Calculated properties

| formula | symmetry | functional | remark | largest atomic moment [μB] | magnetisation [T] | lead of parallel spins over the best other order [meV per magnetic atom] | experiment |
|---|---|---|---|---|---|---|---|
| triclinic CsFeF3 | #2 | r2SCAN+U | - | 3.46 | 0.28 | -14 | CsFeF3 (6H, P63/mmc): saturation moment per atom 0.262 μB |
| trigonal NaFeIO6 | #149 | r2SCAN meta-GGA | the magnetic order is undecided | 1.66 | 0.21 | 0.0 | - |